* the gas-phase insertion Pt(MeCp)(CH3)3 + SiF2 → Pt(SiF2CH3)(MeCp)(CH3)2: PBE0-D3(BJ)//ωB97X-D3(BJ) (remark: the same calculation in ωB97M-V missed its lab check on transition metals' reaction enthalpies) reaction enthalpy at 298 K -297.8 kJ/mol
* Si0.5Ge0.5(100)-(2×1), with one H on each dimer atom, etch step (*Ge)2(*SiH)Ge• + IF5(g) → (*Ge)2(*SiH)GeF + IF4(g) (the dangling bond taking F from IF5), 1.22 nm² cell: rev-vdW-DF2//r2SCAN+rVV10 (remark: r2SCAN+rVV10 missed its lab check on barriers; a barrierless path may exist; one random arrangement of the alloy; semilocal DFT tends to lower or remove radicals' barriers) activation barrier (from the adsorbed state) -0.03 eV, transition-state energy (relative to the separated reactants) -0.36 eV
* hydroxylated wurtzite ZnO(0001), with 5.6 bridging OH per nm², O atom (in C10H14InO4; bonded to C and In; one of 4 alike) of the adsorbed product of the step O-H* + In(acac)3 → O-In(acac)2* + Hacac, coverage 0.92 per nm²: PBEsol ΔSCF on r2SCAN+rVV10 geometries (remark: its lab check passed, but had no case like this; the slab has an unscreened polarization field; the slab's own field lowers the top's lines by roughly 0.2 eV against the substrate's; the product may have lower forms) core-level O 1s binding energy (from the vacuum level of the adsorbate-free surface, calibrated to one measured line) 535.24 eV, core-level O 1s binding-energy shift (relative to the substrate's own line) 1.72 eV
* ZrSi2 (space group Cmcm), interstitial P, P takes a site of Si and pushes that atom out, under 1 bar of P2, if no compound forms: r2SCAN (remark: not checked against measurements) log10 of the solubility in P atoms per host atom (100 °C) -32.1, log10 of the solubility in P atoms per host atom (400 °C) -19.8, log10 of the solubility in P atoms per host atom (800 °C) -14.0
* product complex of the gas-phase abstraction Cu(dmap)2 + OH → Cu(CH3N(CH2)CH2CH(CH3)O)(dmap) + H2O, singlet; dmap: 1-dimethylamino-2-propoxide: ωB97X-D3(BJ) C-H distance (bond that the reaction breaks) 4.06 Å, C-H Mayer bond order (bond that the reaction breaks) 0.00, O-H distance (bond that the reaction forms) 0.96 Å, O-H Mayer bond order (bond that the reaction forms) 0.99
* RuTi (space group Pm-3m, #221), Ni diffusion via vacancies, substitutional on the Ru site, paired with V_Ru: r2SCAN (remark: this method missed its lab check; an upper bound) activation energy of diffusion at a fixed vacancy concentration 4.07 eV
* clean diamond C(100)(2×1), symmetric-dimer reconstruction, Cl atom (in BCl2; bonded to B; one of 2 alike) of reacted BCl3 (split into BCl2 (on C) and Cl (on C)), areal coverage of 0.99 per square nanometer: PBEsol ΔSCF on r2SCAN+rVV10 geometries (remark: its lab check passed, but had no case like this; other products may be lower) core-level Cl 2p3/2 binding energy (from the vacuum level of the adsorbate-free surface, calibrated to one measured line) 205.54 eV
* Ni_Ru substitutional defect at the coincidence-site interface of RuAl(110) and TiN(111) with Ti termination of TiN, 1 solute per 1.64 nm², 13:21 surface unit cell match, twist angle 11.3°, TiN strain 1.7% and -1.2%: RPBE (remark: not checked against measurements; an idealized interface, with no sites tried inside the TiN) segregation energy from a substitutional site in bulk RuAl (negative if bound) (most stable site) -0.02 eV
* α-cristobalite SiO2(101) with 2.4 OSiMe3 and 2.4 OH per nm², C atom (in a molecule with no bond to the surface; bonded to 2 O and C) of intact adsorbed CF3COOH, coverage 0.61 per nm²: HSE06 ΔSCF on r2SCAN+rVV10 geometries (remark: not checked against measurements; one of several forms of this termination; at best metastable, as a reacted form is lower; less sure, as electrons probably drifted into a level that the hole pulls down) core-level C 1s binding-energy shift (relative to C bonded to 2 O and C in gaseous CF3COOH) -1.43 eV
* bare Al(111), reaction Ni(CO)4 → Ni(CO)3* + CO* (dissociative adsorption), 1.10 nm² cell: transition-state theory on r2SCAN+rVV10 (remark: this method missed its lab check on barriers; the saddle may be that of another motion) log10 of the rate constant of crossing the barrier in s⁻¹ (from an intermediate, 400 °C) 11.9
* monoclinic hafnium dioxide (space group P21/c, #14), S–vacancy defect pair (S_O–V_O), first O site 3-coordinate by Hf, mean 2.08 Å, second O site 3-coordinate by Hf, mean 2.08 Å, spin-only moments 1 μB (charge +3) and 0 μB (charge +2), charge +3 in a higher-lying local minimum: r2SCAN (remark: it has rearranged away from the named sites; one charge is never the lowest (negative U); this method missed its lab check) transition level above valence band (+3/+2) 0.11 eV, transition level below conduction band (+3/+2) 4.47 eV
* Si(110), with one H on each top Si atom, etch step (*Si)(*SiH)2Si• + BCl3(g) → (*Si)(*SiH)2SiCl + BCl2(g) (the dangling bond taking Cl from BCl3), 1.25 nm² cell: transition-state theory on HSE06-D3(BJ)//r2SCAN+rVV10 with a ωB97M-V cluster correction (remark: r2SCAN+rVV10 missed its lab check on barriers; semilocal DFT tends to lower or remove radicals' barriers; the products lie above the transition state) log10 of the rate of crossing the barrier in s⁻¹ (from the gas at 1 Torr, per free site, 25 °C) -12.5, log10 of the rate of crossing the barrier in s⁻¹ (from the gas at 1 Torr, per free site, 250 °C) -6.1, log10 of the rate of crossing the barrier in s⁻¹ (from the gas at 1 Torr, per free site, 600 °C) -2.6, log10 of the rate constant of crossing the barrier in s⁻¹ (from the adsorbed state, 25 °C) -6.8, log10 of the rate constant of crossing the barrier in s⁻¹ (from the adsorbed state, 250 °C) 1.5, log10 of the rate constant of crossing the barrier in s⁻¹ (from the adsorbed state, 600 °C) 6.0
* Zr(N(CH3)2) adsorbed on Al-terminated D023-ZrAl3(110): rev-vdW-DF2 (remark: this method missed its lab check) formation energy (against Zr(s), CH4(g), NH3(g) and H2(g)) 0.86 eV
* MnP-type NiSi with Co substituted on Si sites at the (101) twin boundary, preferred segregation site, areal solute density 1/1.01 nm⁻²: r2SCAN shortest Co-Si distance from the solute 2.32 Å, shortest Co-Ni distance from the solute 2.34 Å, Bader charge of the Co solute 0.07 e, Hirshfeld magnetic moment of the Co solute 1.52 μB, Voronoi volume of the Co solute 13.4 Å³
* Pb2ZrTiO6 (space group R3m), Be on Ti's site: DD-RSH-CAM (remark: a further charge may be stable) highest stable charge 0.00 e, lowest stable charge -2 e
* Ta–Br bond cleavage in TaBr* on Si-terminated TaSi2(10-12) precovered to 3.9 Cl per nm², cell cross-section 1.53 nm^2: harmonic transition-state theory on RPBE//rev-vdW-DF2 (remark: an adsorbed state may be short-lived; only an estimate, as no saddle converged) log10 of the backward rate constant in s⁻¹ (300 °C, per site at unit coverages) 6.2
* hydroxylated α-Al2O3(0001) surface with 15.3 bridging OH groups per nm², Al atom (in AlBr; bonded to Br, and to 3 O of the surface) of the adsorbed product of the step O-H* + O-AlBr2* → (O)2AlBr* + HBr (earlier: AlBr3 monomer binds at O-H and loses Br as HBr), areal coverage of 0.73 per square nanometer: r2SCAN on r2SCAN+rVV10 geometries (remark: the product may have lower forms) Bader charge of Al (ground state) 2.45 e, Bader charge of Al (with the core hole, counting its charge) 2.80 e, adsorbate's gain of Bader electrons with the core hole (which overstates the charge transfer) 0.38
* HBr on a fluorinated bixbyite In2O3(111) slab with 10.1 surface F per nm², 0.56 intact molecules per nm²: r2SCAN+rVV10 (remark: one of several forms of this termination; at best metastable, as a reacted form is lower in r2SCAN+rVV10) shortest bond from adsorbate Br to surface In 2.89 Å, largest change in Br-H bond length on adsorption 0.014 Å
* an N dangling bond (backed by two Si) with S in place of the N near the interface of Si3N4 on the polar faces of GaN, 2.7 Å into the amorphous Si3N4 from interface 1, the Ga face, (0001), of GaN against Si3N4: r2SCAN (remark: one site in one model; one charge is only metastable; the glass itself may hold the carrier; the same calculation in HSE06 missed its lab check) transition level above valence band of GaN (+2/0) 0.51 eV, transition level above valence band of GaN (+1/0) 0.27 eV
* migration of the F atom deeper into Mo at its (111) surface, F overlayer of areal density 9.7 nm⁻² (5 atoms per cell), most weakly held atom penetrating from its optimal site no more than 2.15 Å beneath the surface to its optimal site 2.15 to 4.3 Å beneath it, remainder left adsorbed: BEEF-vdW on rescaled rev-vdW-DF2 geometries (remark: not checked against measurements; metastable, as a structure with another adatom moved lies lower) overall barrier (without zero-point energy) 0.36 eV
* (100) surface of β-ZrF4, top Zr atom (originally bonded to 6 F) carrying 1 PEt3, 1.54 nm^2 surface supercell: r2SCAN+rVV10 Bader charge of the Zr atom 2.77 e, total Bader charge of the ligands 0.29 e, outward displacement of the Zr atom 0.07 Å, length of the Zr atom's shortest bond to the surface 2.08 Å, number of the Zr atom's remaining bonds to the surface 5
* one Pb atom on a free-standing 1H-MoSe2 monolayer with a top-bottom Se vacancy pair at the closest possible separation: RPBE on r2SCAN+rVV10 geometries (remark: the same calculation in r2SCAN+rVV10 missed its lab check) binding energy (at its deepest site, against the free atom, positive if bound) 2.10 eV, energy relative to an adatom on the pristine sheet (at its deepest site) -1.55 eV
* amorphous GaZnO_x (Ga/Zn = 2/1), hydroxyl's O at interstitial H (charge +1): LAK with a full core hole on r2SCAN geometries (remark: such values missed their lab check; a learned potential made the glass; some sites include a lasting rearrangement of the glass) scatter (1σ) of the shift of the centroid of the O K-edge absorption (over 32 sites) 0.25 eV, shift of the centroid of the O K-edge absorption (relative to the same atom without the defect, mean over the 12 sites where it's bonded to 2 Ga) 1.00 eV, shift of the centroid of the O K-edge absorption (relative to the same atom without the defect, mean over the 10 sites where it's bonded to 1 Ga and 1 Zn) 0.89 eV, shift of the centroid of the O K-edge absorption (relative to the same atom without the defect, mean over the 8 sites where it's bonded to 1 Ga and 2 Zn) 0.75 eV
* zinc-blende indium(III) phosphide, B–H defect pair (B_In–H_i), charge 0, spin 1/2, about C3v symmetry, nucleus: B with 1 H at 1.27 Å and 3 P at 2.04 Å, part of the defect, 3.21 Å from the atom with the most spin: HSE06 (remark: this charge is never the stable one; in a test radical the isotropic part was over 25% off the all-electron value) isotropic ¹¹B hyperfine coupling a 103 MHz, axial ¹¹B hyperfine coupling b (A∥ = a + 2b) 14.1 MHz
* bare Cu(111), F atom (in F5Mo; bonded to Mo, and to Cu of the surface; F-Mo 1.94 Å, F-surface Cu 2.14 Å; one of 2 alike) of the adsorbed product of the step MoF6 → MoF5* + F*, coverage 1.14 per nm²: PBEsol ΔSCF on r2SCAN+rVV10 geometries (remark: its lab check passed, but had no case like this; may be in another magnetic state; the product may have lower forms) core-level F 1s binding energy (from the Fermi level, calibrated to one measured line) 683.77 eV
* unmodified rhodium (111), ordered monolayer of the thiol C11H24OS (R-SH → RS* + ½ H2, R = 11-hydroxyundecyl), coverage 4.6 molecules nm⁻², 2 per surface cell: r2SCAN+rVV10 on rev-vdW-DF2 geometries (remark: not checked against measurements) reaction energy per molecule (from the uncoated surface and the gas, negative if favourable) -3.15 eV, work function of the uncoated surface 5.25 eV
* B/Pt(111) (single adatom): PBEsol (remark: the same calculation in r2SCAN+rVV10 missed its lab check on barriers) hopping diffusion barrier in the easiest direction 0.520 eV
* reaction of the HF2⁻ anion with Si(OH)2F–GeH3 (model compound for SiGe) that cleaves the Si–Ge linkage in water, plus 3 explicit H2O, etchant conc. 1 M, proceeding associatively: ωB97M-V/C-PCM//B3LYP-D4 (remark: this method missed its lab check; the change with temperature is unreliable; ωB97M-V's barriers for Ge and SiGe are far above those from measured etch rates) log10 of the Eyring rate per bond in s⁻¹ (80 °C, 1 mol/L of etchant) 5.9
* exchange reaction MoF6(g) + GeH4(g) → MoHF5(g) + GeH3F(g): PBE0-D3(BJ)//ωB97X-D3(BJ) (remark: not checked against measurements) activation enthalpy at 298 K (from separated reactants, singlet path) 110.9 kJ/mol
* 4H-SiC (space group P63mc), As on Si's site next to vanadium (V, which isn't a vacancy) on Si's site, 4H polytype, charge 0, spin 1, on the hexagonal site of Si and the quasi-cubic site of Si, about Cs symmetry, nucleus: C with 2 Si at 1.86 Å, 1 As at 1.89 Å and 1 V at 2.07 Å, 2.07 Å from the atom with the most spin: HSE06 principal ¹³C hyperfine value (smallest in size) -13.2 MHz, principal ¹³C hyperfine value (middle in size) -15.4 MHz, principal ¹³C hyperfine value (largest in size) -16.2 MHz, core-polarization part of the isotropic ¹³C hyperfine coupling 1.74 MHz
* reaction Al(CH3)3* → Al(CH3)2* + CH3* on Al-terminated γ-TiAl(110) precovered with 17.5 F per nm², cell cross-section 1.37 nm^2: RPBE//rev-vdW-DF2 (remark: the surface itself rearranges; the layer rearranges into a lower form than its reference; the layer has a lower arrangement that the search missed; the barrier may be too high, as the path starts above the reactants' lowest state; the search may have missed a lower arrangement of the layer; may include a further rebuilding of the surface) reverse activation barrier from the separately adsorbed products 2.23 eV
* PtAl2 (space group Fm-3m), Cu on Al's site, rich limits set by the pure elements or spontaneous vacancies, ignoring other compounds: optB86b-vdW on r2SCAN geometries (remark: not checked against measurements) solution energy (Pt-rich, Cu from bulk Cu) 0.03 eV, solution energy (Al-rich, Cu from bulk Cu) 1.36 eV